RPBE at r²SCAN's lattice run on rutile (titanium dioxide), Al_Ti–Hᵢ complex, charge 0, C1 symmetry (remark: the perfect host has unstable modes in r2SCAN) finished: d(H–O) at the defect = 0.982 Å, H···O distance from the defect H atom to the nearest acceptor it points toward = 2.117 Å, mean Al–O distance (defect Al to 6 O neighbours) = 1.918 Å
RPBE at r²SCAN's lattice run on rhombohedral perovskite lanthanum aluminate, Mg_Al–Hᵢ complex, charge 0, C1 symmetry (remark: may depend on the cell's size and k-points) finished: d(H–O) at the defect = 0.996 Å, H···O distance from the defect H atom to the nearest acceptor it points toward = 1.694 Å, d(Mg–H) at the defect = 1.900 Å
RPBE at r²SCAN's lattice run on α-quartz GeO2 [P3121], vacancy of O next to interstitial H, charge +1, C1 symmetry finished: d(H–O) at the defect = 1.000 Å, H···O distance from the defect H atom to the nearest acceptor it points toward = 1.883 Å
PBEsol at r²SCAN's lattice run on tetragonal zirconium silicate (ZrSiO₄) [I4₁/amd], Vac_Zr–Hᵢ complex, charge -3, C1 symmetry finished: d(H–O) at the defect = 0.994 Å, H···O distance from the defect H atom to the nearest acceptor it points toward = 2.067 Å
r2SCAN run on rutile tin dioxide [P4₂/mnm], Ga_Sn–Hᵢ complex, charge 0, Cs symmetry finished: d(H–O) at the defect = 0.983 Å, H···O distance from the defect H atom to the nearest acceptor it points toward = 2.142 Å, total spin magnetic moment = 0 μ_B
HSE06 at r²SCAN's lattice run on ferroelectric orthorhombic hafnium oxide, Y_Hf–Hᵢ complex, charge 0, C1 symmetry finished: d(H–O) at the defect = 0.969 Å, H···O distance from the defect H atom to the nearest acceptor it points toward = 1.953 Å